First-principles data

compound & space group & case & method & result \\
\hline
ordered WReS$_{2.5}$Te$_{1.5}$ & P3m1, #156 & +2% biaxial strain in the (0001) plane, other dimensions held & SCAN+rVV10 & D(E) averaged from about 0.4 eV below to about 0.4 eV above E$_{F}$ 0.372 states/eV per atom; strain energy 9.807 meV per atom; mean in-plane stress (negative in compression) 3.873 GPa \\
Mg3HfCo8 & P3m1 & - & rev-vdW-DF2 & D(E) averaged from about 0.4 eV below to about 0.4 eV above E$_{F}$ 1.191 states/eV per atom; spin polarisation near the Fermi level -39.47 %; largest atomic spin magnetic moment 1.172 μ_B \\
Cu$_{21}$AuIr$_{2}$ & P2/m, #10 & - & EV93 & D(E) averaged from about 0.4 eV below to about 0.4 eV above E$_{F}$ 0.458 states/eV per atom \\
MoAsP & Pca2$_{1}$, #29 & - & LDA & D(E) averaged from about 0.4 eV below to about 0.4 eV above E$_{F}$ 0.253 states/eV per atom \\
PbSn$_{3}$Pd$_{8}$ & Pm, #6 & -3% uniaxial strain along [100], other dimensions held & r2SCAN & D(E) averaged from about 0.4 eV below to about 0.4 eV above E$_{F}$ 0.348 states/eV per atom \\
Ir$_{2}$ScHf & Pm-3m, #221 & - & r2SCAN & D(E) averaged from about 0.4 eV below to about 0.4 eV above E$_{F}$ 0.676 states/eV per atom; ΔE vs. Fm-3m order 3.824 meV per atom \\
NbZr$_{2}$Hf$_{2}$S$_{10}$ & P3m1, #156 & - & r2SCAN+D3(BJ) & D(E) averaged from about 0.4 eV below to about 0.4 eV above E$_{F}$ 0.191 states/eV per atom \\
Bi$_{4}$Pt$_{3}$La$_{3}$ & I-43d, #220 & +1% biaxial strain in the (001) plane & PBEsol & D(E) averaged from about 0.4 eV below to about 0.4 eV above E$_{F}$ 0.789 states/eV per atom; strain energy 1.699 meV per atom; mean in-plane stress (negative in compression) 1.075 GPa \\